Task: estimate the ωB97M-V/SMD//B3LYP-D4 result for Si-N cleavage by F⁻(aq) + NH4⁺(aq) in Si(NH2)2(OH)-NHSiH3 (SiN cluster model) (3 additional explicit water molecules, 1 M preassociated etchant, associative pathway) (remark: this method missed its lab check).
Answer: Gibbs free energy of the fourth intermediate (adduct) relative to the separated reactants at 25 °C 16.6 kJ/mol, Gibbs free energy of the fifth transition state (Si–N bond cleavage) relative to the separated reactants at 25 °C 24.2 kJ/mol and G_rel of the product complex (25 °C, reference: infinitely separated reactants) -34.8 kJ/mol